gas-phase reaction ZnI2 + H2S → ZnI(SH) + HI | r2SCAN-D4//PBE0-D3(BJ) (remark: not checked against measurements) | ΔH_298K for the reaction 53.0 kJ/mol
gas-phase reaction SiCl4 + H2O → SiCl3(OH) + HCl | CCSD(T)//PBE0-D3(BJ) | ΔH_298K for the reaction -22.4 kJ/mol
the gas-phase protolysis Ir(EtCp)(chd) + CH3OH → Ir(CH3O)(chd) + EtCpH, EtCpH: 1-ethylcyclopentadiene, chd: 1,3-cyclohexadiene | PW6B95-D3(BJ)//ωB97X-D3(BJ) (remark: the same calculation in ωB97M-V missed its lab check on transition metals' reaction enthalpies) | 298 K reaction enthalpy 175.5 kJ/mol
gas-phase reaction Hf(MeCp)2(CH3)2 + Si(NH2)4 → Hf(MeCp)2(CH3)(NH2) + Si(CH3)(NH2)3, second reactant: a molecular model of an amino group; surface modeled: silicon nitride | r2SCAN-D4//ωB97X-D3(BJ) (remark: not checked against measurements) | 298 K reaction enthalpy -35.6 kJ/mol
gas-phase abstraction Sc(MeCp)3 + H → Sc(cyclo[C(CH2)CHCHCHCH])(MeCp)2 + H2 | ωB97M-V//ωB97X-D3(BJ) (remark: this method missed its lab check on transition metals' reaction enthalpies) | 298 K reaction enthalpy -81.5 kJ/mol | Gibbs free energy change for the reaction at 100 °C and 1 bar -88.2 kJ/mol | Gibbs free energy change for the reaction at 200 °C and 1 bar -90.4 kJ/mol | Gibbs free energy change for the reaction at 300 °C and 1 bar -92.8 kJ/mol | Gibbs free energy change for the reaction at 400 °C and 1 bar -95.3 kJ/mol
gas-phase reaction PtCl2(CO)2 → PtCl(CO)2 + Cl | optB88-vdW//PBE0-D3(BJ) (remark: not checked against measurements) | ΔH_298K of reaction 319.1 kJ/mol
gas-phase reaction IrHBr2 → IrBr + HBr | r2SCAN-D4//PBE0-D3(BJ) (remark: not checked against measurements; spin-orbit coupling is treated only roughly) | ΔH_298K for the reaction 284.6 kJ/mol
gas-phase reaction Al(CH3)2F → Al(CH3)F + CH3 | ωB97M(2)//PBE0-D3(BJ) (remark: not checked against measurements) | ΔH_298K of reaction 352.5 kJ/mol
the gas-phase reaction CoHI → Co + HI | PBE0-D3(BJ) (remark: not checked against measurements; spin-orbit coupling is treated only roughly) | ΔH_298K for the reaction 214.1 kJ/mol | entropy of reaction at 298 K and 1 bar 98 J/(mol K)
gas-phase reaction SiMe3(OEt) + NH3 → SiMe2(NH2)(OEt) + CH4 | PBE0-D3(BJ) | ΔH_298K for the reaction -62.6 kJ/mol | entropy of reaction at 298 K and 1 bar -3 J/(mol K)
gas-phase ligand exchange Ir(acac)(CO)2 + Al(C2H5)3 → Ir(C2H5)(CO)2 + Al(C2H5)2(acac), acac: acetylacetonate | r2SCAN-D4//ωB97X-D3(BJ) (remark: not checked against measurements) | 298 K reaction enthalpy -99.2 kJ/mol
gas-phase reaction AlCpCl2 → AlCpCl + Cl | RPBE//PBE0-D3(BJ) (remark: not checked against measurements) | ΔH_298K of reaction 423.3 kJ/mol
gas-phase reaction LaEt3 → LaHEt2 + C2H4 | ωB97M-V//PBE0-D3(BJ) (remark: not checked against measurements) | ΔH_298K for the reaction 117.4 kJ/mol | reaction Gibbs free energy at 298 K and 1 bar 70 kJ/mol | reaction Gibbs free energy at 500 K and 1 bar 36 kJ/mol | reaction Gibbs free energy at 700 K and 1 bar 1 kJ/mol
the gas-phase abstraction BCl3 + SiH3 → BCl2 + SiH3Cl | CCSD(T)//ωB97X-D3(BJ) | 298 K reaction enthalpy 40.0 kJ/mol
the gas-phase reaction SiH3I → SiH2I + H | PBE0-D3(BJ) (remark: not checked against measurements) | ΔH_298K of reaction 355.2 kJ/mol | entropy of reaction at 298 K and 1 bar 126 J/(mol K)
gas-phase reaction AlEt2Cl + H2O → AlEt2(OH) + HCl | ωB97M(2)//PBE0-D3(BJ) (remark: not checked against measurements) | ΔH_298K for the reaction 30.8 kJ/mol